{"compound": "tetragonal SrCaCu2F8", "space_group": "I-4", "method": "r2SCAN+U", "net magnetic moment [μB/atom]": 0.00}
{"compound": "Y2Ga", "space_group": "I4/mcm", "method": "r²SCAN", "net magnetic moment [μB/atom]": 0.00}
{"compound": "Ag3VF8", "space_group": "C222", "method": "r²SCAN", "net magnetic moment [μB/atom]": 0.00}
{"compound": "tetragonal MnNi2Cu", "space_group": "P4/mmm", "method": "r²SCAN", "net magnetic moment [μB/atom]": 1.19}
{"compound": "orthorhombic Sr6Zn2Sn", "space_group": "Immm", "method": "r²SCAN", "net magnetic moment [μB/atom]": 0.00}
{"compound": "Ag2MnAlS4", "space_group": "I-4", "method": "r²SCAN", "net magnetic moment [μB/atom]": 0.50}
{"compound": "Li2PuAt6", "space_group": "P-31m", "method": "r2SCAN+rVV10", "net magnetic moment [μB/atom]": 0.00}
{"compound": "Gd3Mg3AuTl2", "space_group": "P-62m", "method": "r²SCAN", "net magnetic moment [μB/atom]": 0.00}
{"compound": "monoclinic Rb4(O2)2Cl", "space_group": "P2/m", "method": "r2SCAN+rVV10", "net magnetic moment [μB/atom]": 0.00}
{"compound": "K2ScNpTe4", "space_group": "P2/m", "method": "r2SCAN+rVV10", "net magnetic moment [μB/atom]": 0.00}
{"compound": "monoclinic Rb2CdU2Se6", "space_group": "C2/m", "method": "r2SCAN+rVV10", "net magnetic moment [μB/atom]": 0.36}
{"compound": "rhombohedral Ba17Sr12", "space_group": "R3m", "method": "r²SCAN", "net magnetic moment [μB/atom]": 0.06}